Calculations on Sc_Hf-La_Hf in baddeleyite-type hafnia (charge -1, spin 1/2, about C1 symmetry, nucleus: La with 7 O at 2.23 to 2.47 Å, part of the defect, 2.35 Å from the atom with the most spin) with PBEsol on HSE06 geometries (remark: this charge is never the stable one) yield a spin-up minus spin-down electron count in the atom's Voronoi cell of 0.029 electrons. With transition-state theory with Eckart tunneling on r²SCAN-D4//ωB97X-D3(BJ), we obtain for the gas-phase proton-transfer reaction Al(CH3O)(CH3)2 + CH3OH → Al(CH3O)2(CH3) + CH4 (remark: the same calculation in ωB97M-V missed its lab check on rates; overstated, as the saddle lies below the reactants) a log10 of the high-pressure-limit rate constant (cm³ molecule⁻¹ s⁻¹) at 100 °C of -10.4, a log10 of the high-pressure-limit rate constant (cm³ molecule⁻¹ s⁻¹) at 200 °C of -11.2, a log10 of the high-pressure-limit rate constant (cm³ molecule⁻¹ s⁻¹) at 300 °C of -11.8 and a log10 of the high-pressure-limit rate constant (cm³ molecule⁻¹ s⁻¹) at 400 °C of -12.1.